First-principles data

compound & space group & case & functional & remark & result \\
\hline
LaScPd2InGa & P2/c & 2:2 superlattice & DFT (r2SCAN) & - & ΔH_f -0.85 eV per atom \\
marcasite OsN2 & - & - & DFT (PBEsol) & - & mean density of states in a window of roughly ±0.4 eV centred on E_F 0.361 states/eV per atom; Voigt–Reuss–Hill shear modulus 241.2 GPa; E_Hill 601.4 GPa; isotropic Poisson ratio (VRH) 0.246; polycrystalline longitudinal elastic wave velocity v_l 7.281 km/s; polycrystalline shear wave velocity 4.223 km/s \\
Na2NiCuAs2 & P-6m2 & - & hybrid DFT (HSE06) & - & compression modulus 47 GPa \\
Pb3SnSeSTe2 & Cm & 1 + 1 superlattice & TM & - & strong optical absorption onset E_onset at 10 μm⁻¹ 1.156 eV; reflectivity at 589 nm 58.40 %; refractive index at 589 nm 5.903; imaginary part of the refractive index at 589 nm 3.019; refractive index at 193 nm 1.032; imaginary part of the refractive index at 193 nm 1.757 \\
SrNiS3 & P6_3/mmc & - & MACE-MPA-0 (machine-learned potential) & - & ΔH_f -0.88 eV per atom \\
Cd2Mg4S2Te3Se & Cm & - & optB88-vdW & doubtful: it includes the strain energy of another functional's geometry & ΔH_f -1.00 eV per atom \\
LaCuAuGaGe & Imm2 & 3:3 superlattice & DFT (PBEsol) & - & mean density of states in a window of roughly ±0.4 eV centred on E_F 0.424 states/eV per atom \\
YTaN2 & P63/mmc & - & DFT (PBEsol) & - & mean density of states in a window of roughly ±0.4 eV centred on E_F 0.058 states/eV per atom \\
Mg2La3Ga & Cmmm & - & DFT (PBEsol) & - & volumetric mass density 5.251 g cm⁻³; mean nearest-neighbour (NN) spacing 3.246 angstrom; lattice parameter a 5.430 angstrom; cell parameter along the b axis 16.40 angstrom; lattice constant c 3.801 angstrom; mean Ga–neighbor distance (12 nearest neighbors) 3.454 angstrom \\
BaSr3In4P4 & I4mm & - & hybrid DFT (HSE06) & - & mean atomic volume 30.2 Å3/atom \\
MgSnSbAs & Cc & - & DFT (r2SCAN) & - & mean atomic volume 31.0 Å3/atom \\
Cu2Ni2InSb & P-4m2 & 2:2 superlattice & LAK & doubtful: it includes the strain energy of another functional's geometry & ΔH_f 0.15 eV per atom \\